{"formula": "NaScAg2Cl6", "sg": "R3", "case": "+0.75% biaxial strain in the (0001) plane", "xc": "r2SCAN meta-GGA", "lowest optical phonon at the zone centre (negative if imaginary) [cm⁻¹]": 33.93, "mean electronic relative permittivity": 3.412, "long-wavelength refractive index (mean over directions)": 1.847, "birefringence (extraordinary less ordinary index)": -0.047}
{"formula": "B2 RhAl", "sg": "Pm-3m", "case": "-3% biaxial strain in the (110) plane", "xc": "CHGNet 0.3.0 (machine-learned potential)", "lowest optical phonon at the zone centre (negative if imaginary) [cm⁻¹]": 183.8}
{"formula": "In4NSbPAs", "sg": "Cm", "case": "-0.75% [010] uniaxial strain", "xc": "GGA-PBEsol", "lowest optical phonon at the zone centre (negative if imaginary) [cm⁻¹]": 36.95}
{"formula": "Cd4S3Se", "sg": "Pmm2", "xc": "r2SCAN meta-GGA", "lowest optical phonon at the zone centre (negative if imaginary) [cm⁻¹]": 41.08, "mean lattice thermal conductivity at 300 K [W/(m K)]": 9.164, "mean lattice thermal conductivity at 300 K with a single isotope of each element [W/(m K)]": 9.427}
{"formula": "CsNaIn2Br4", "sg": "P2/m", "xc": "GGA-PBEsol", "lowest optical phonon at the zone centre (negative if imaginary) [cm⁻¹]": -31.39, "mean electronic relative permittivity": 3.999, "long-wavelength refractive index (mean over directions)": 2.000}
{"formula": "SnGeSiO6", "sg": "P312", "case": "-4.5% biaxial strain in the (0001) plane, other dimensions held", "xc": "GGA-PBEsol", "lowest optical phonon at the zone centre (negative if imaginary) [cm⁻¹]": 201.7, "mean electronic relative permittivity": 3.905, "long-wavelength refractive index (mean over directions)": 1.976, "birefringence (extraordinary less ordinary index)": -0.010}
{"formula": "PtPdScY", "sg": "Amm2", "xc": "PET-OMat-S (machine-learned potential)", "lowest optical phonon at the zone centre (negative if imaginary) [cm⁻¹]": 85.21}
{"formula": "VIr2Zn", "sg": "P4/mmm", "case": "+2% biaxial strain in the (001) plane", "xc": "HSE06 hybrid DFT", "lowest optical phonon at the zone centre (negative if imaginary) [cm⁻¹]": 69.98}